Computed values

crystal & symmetry & case & theory & remark & result \\
\hline
one V atom on free-standing pristine monolayer InSe & - & - & rev-vdW-DF2 on r²SCAN+rVV10 geometries & the same calculation in r2SCAN+rVV10 missed its lab check; the highest hop lies on one face, not in the crossing & saddle-point energy for passing through, measured from the free-atom limit -1.66 eV \\
amorphous oxide with a metal composition of In:Ga:Zn = 5:1:6 & - & H atom (neighbours Zn at 1.71 Å (which has 4 O); nearest O at 2.17 and 2.43 Å) with the most spin in its sphere at an O vacancy holding two H (charge +1; as two H on metals; the missing O was bonded to 2 In and 1 Ga; nearest metals Ga at 1.7 Å, In at 2.1 Å, Zn at 3.1 Å, In at 3.3 Å and Zn at 3.3 Å) & r²SCAN & a learned potential made the glass; the structure isn't a minimum in HSE06; this form is never the stable one in HSE06 & ¹H isotropic hyperfine coupling constant 887 MHz; ¹H A-tensor principal value (smallest by absolute value) 883 MHz; middle eigenvalue of the ¹H hyperfine matrix (ordered by magnitude) 887 MHz; A_max(¹H) (hyperfine principal value of largest magnitude) 890 MHz \\
carbon-bridged OSG (SiCOH) with bridging CH₂:O = 1:3 (model Si₃₂C₁₆O₄₈H₃₂) & - & one HF molecule, single-cell bottleneck in a ring containing 7 silicon, 1 carbon and 6 oxygen atoms, center-to-nearest-atom distance 2 Å in the pristine glass, closest approach 1.45 Å between H and O & transition-state theory on r²SCAN+rVV10 & not checked against measurements; the glass is a bond-switching model; uncertain by an order of magnitude or more; a real film may be far more permeable & common logarithm of that cell's permeation coefficient in mol/(m s Pa) for a dilute gas at 200 °C -18.0; common logarithm of that cell's permeation coefficient in mol/(m s Pa) for a dilute gas at 400 °C -17.2 \\
rutile (titanium dioxide) & - & W incorporated on the Ti sublattice (W_Ti), charge +1, spin 1/2, about D2h symmetry, nucleus: Ti with 6 O at 1.94 to 2.00 Å, 3.6 Å from the atom with the most spin, mean of 4 alike & DD-PBE0 on HSE06 geometries & hardly checked against measurements for such a metal & ⁴⁷Ti isotropic hyperfine coupling constant -4.02 MHz; ⁴⁷Ti anisotropic hyperfine coupling b (A∥ = a + 2b) -0.61 MHz \\
corundum (alumina) & - & Ge incorporated on the Al sublattice (Ge_Al), charge -2, spin 1/2, about C3 symmetry, nucleus: Ge with 3 O at 2.05 Å, part of the defect and with the most spin & HSE06 & this charge is never the stable one; the isotropic part lacks core polarization & smallest-magnitude principal value of the ⁷³Ge hyperfine tensor -52.4 MHz; intermediate-magnitude principal value of the ⁷³Ge hyperfine tensor 78.7 MHz; ⁷³Ge principal hyperfine coupling constant (largest in magnitude) 78.7 MHz \\
capture of a free electron by vapor-phase Ir(C₂H₄)(CO) with dissociation to Ir(CO)⁻ + C₂H₄ & - & - & r²SCAN-D4//ωB97X-D3(BJ) & not checked against measurements; includes a large, rough spin-orbit shift & thermochemical threshold at 0 K 0.51 eV \\
gaseous V(O)Me⁻ & - & quartet, anion of: methyloxovanadium & ωB97X-D3(BJ) & - & Hirshfeld atomic charge of V -0.07 e; Hirshfeld atomic charge of O -0.54 e; total Hirshfeld charge of the methyl group -0.40 e; Hirshfeld N_α − N_β for the V atom 3.01; Hirshfeld N_α − N_β for the O atom -0.09; Hirshfeld spin on the Me ligand 0.07 \\
gaseous PMe3 & - & name: trimethylphosphine & binary-encounter-Bethe (BEB) theory on Hartree-Fock orbitals with an ωB97M-V threshold & not checked against measurements & Maxwellian EII rate coefficient at kT_e = 2 eV 4.8e-16 m³/s; Maxwellian EII rate coefficient at kT_e = 3 eV 3.2e-15 m³/s; Maxwellian EII rate coefficient at kT_e = 5 eV 1.8e-14 m³/s; Maxwellian EII rate coefficient at kT_e = 10 eV 9.1e-14 m³/s \\
an isolated pair of neutral Ti and Tc atoms & - & lowest electronic state found, relative to the separate atoms & scalar-relativistic MP2 & not checked against measurements & V(r = 0.9 Å) 166.7 eV; V(r = 1 Å) 95.32 eV; V(r = 1.1 Å) 53.32 eV \\
Al(CH₃)₂F* → Al(CH₃)₂* + F* on W(110) & - & - & harmonic transition-state theory on RPBE//rev-vdW-DF2 & - & log10 of the reverse rate constant in s⁻¹ at 300 °C, per site at unit coverages 11.5; log₁₀ of the surface reaction probability per collision from the gas phase at 300 °C -2.0 \\
CH₃OH* on CH₂CHCH₂-precovered Rh(111), 3.0 CH₂CHCH₂ nm⁻² & - & A = 1.01 nm² & optB88-vdW//rev-vdW-DF2 & the same calculation in rev-vdW-DF2 missed its lab check on clean surfaces & energy of adsorption (negative = exothermic) -0.55 eV \\
gas-phase reaction Si(OiPr)4 + NH3 → Si(NH2)(OiPr)3 + iPrOH & - & - & CCSD(T)//PBE0-D3(BJ) & not checked against measurements & heat of reaction at 298 K (ΔH, negative if exothermic) 58.5 kJ/mol \\
gallium nitride & - & Cu incorporated on the Ga sublattice (Cu_Ga), charge +1, spin 3/2, about C3v symmetry, nucleus: Ga with 4 N at 1.94 to 1.95 Å, 5.51 Å from the atom with the most spin, mean of 3 alike & HSE06 & - & C_Q(⁶⁹Ga) -1.60 MHz; EFG asymmetry parameter η 0.66; Voronoi spin population of the atom -0.001 electrons; atomic p spin population ρ_p (PAW sphere) -0.001 electrons \\
Hg₃Tl & #221 & r2SCAN-relaxed structure & HSE06 & - & ρλ at constant λ 14.1 ×10⁻¹⁶ Ω m² \\
unpassivated Mo(110) surface & - & reaction C5H5* + H* → CpH (ligand's removal by adsorbed hydrogen; following CpH → C5H5* + H*), surface supercell of 1.12 nm² & r²SCAN+rVV10 & not checked against measurements & activation energy 1.00 eV; reverse activation energy from the adsorbed products 0.20 eV; overall barrier height, largest energy difference between any state and a later, higher one, counting desorption 3.57 eV \\
Cu(CF3C(O)CC(CF3)O) adsorbed on Al-terminated θ-CuAl2(001) & - & - & r²SCAN+rVV10//rev-vdW-DF2 & the same calculation in rev-vdW-DF2 missed its lab check & formation energy E_f with respect to solid copper and gaseous H₂O, CH₄, HF and H₂ 8.72 eV \\